Calculated properties

According to DFT-HSE06, H8Mn4P4SO19 (P1, No. 1) (remark: not the ground state) has a computed maximum gap around the Fermi energy of 2.518 eV, a computed gap between the highest occupied and lowest unoccupied levels of 2.518 eV and a highest spin moment of any atom of 3.557 Bohr magnetons.

At the DFT-r2SCAN level, Sn substituting for Ga in Hf2GaC (R3m) (1 in 7) (remark: doubtful) shows an energy of substitution of -0.14 eV.

At the r2SCAN+SOC level, the (001) face of ZrS2 (Fd-3m, No. 227) (thickness t = 5.1 Å) shows an electron affinity of 4.58 eV.

According to DFT-PBEsol, Ga6N2As3Sb (Pmm2, No. 25) has a transverse acoustic velocity v_T in polycrystalline form of 2.792 km/s and a Debye temperature derived from elastic moduli of 347.0 K.

According to MACE-MPA-0 (machine-learned potential), a neutral Y-on-Pd antisite (YPd) (next to 4 Ca and 8 Pd) in Pd6YCa (P4/mmm, No. 123) (32-atom simulation cell, with respect to the elemental phases) has a defect formation enthalpy ΔH_f of -0.59 eV.

At the DFT-HSE06 level, ZnCaBaNSb (P2_1/m, No. 11) shows a formation energy per atom of -0.83 eV per atom.

According to PBEsol+U, ZnIrSrO5 (C2/c, No. 15) has an average DOS within approximately ±0.4 eV of the Fermi level of 0.582 states/eV per atom, a spin polarization ratio near the Fermi energy of -6.55 % and a highest spin moment of any atom of 0.839 Bohr magnetons.

According to DFT-PBEsol, the (10-10) face of Ga3IrMg3Ge2 (P-62m, No. 189) (thickness t = 5.9 Å) has an average DOS within approximately ±0.2 eV of the Fermi level of 0.522 states/eV per atom.